The (010) surface of Hg<sub>2</sub>ZnS<sub>3</sub> (mercury zinc sulfide) in Cmc2<sub>1</sub> (film 10.5 angstroms in thickness) was studied in HSE, where its EA equals 4.45 eV.

Within vdW-DF2, a two-dimensional structure of Li<sub>2</sub>PdBr<sub>6</sub> (lithium palladium bromide) in P-31m (2 layers thick) is found to have an EA of 6.48 eV.

The (010) surface of MgHg<sub>4</sub>Te<sub>5</sub> (magnesium mercury telluride) in R3m (film 6.9 angstroms in thickness) was studied in HSE (remark: doubtful: the cell's symmetry or starting geometry may have kept it from a lower structure), where its EA equals 3.82 eV.

The (11-20) surface of Mg<sub>2</sub>CdZnSe<sub>4</sub> (magnesium cadmium zinc selenide) in P3m1 (film 4.2 angstroms in thickness) was studied in HSE, where its EA equals 3.12 eV.